{"formula": "amorphous SiO2 with 4.1 OH/nm²", "case": "reaction [C2H3O2]* + MoO2Br2 → Br* + [C2H3O2]MoO2Br at a full inhibitor layer of acetic acid (bound by AcOH + OH* → C2H3O2* + H2O; 3.4 per nm²), 1.45 nm² of surface per supercell", "xc": "optB88-vdW//r2SCAN+rVV10", "remark": "not checked against measurements; a higher saddle may lie on the way; an unconfirmed saddle; one patch of a glass that a learned potential made; the slab has a lower form", "transition-state energy (relative to the separated reactants) [eV]": 0.85, "activation barrier (from the adsorbed state) [eV]": 1.76}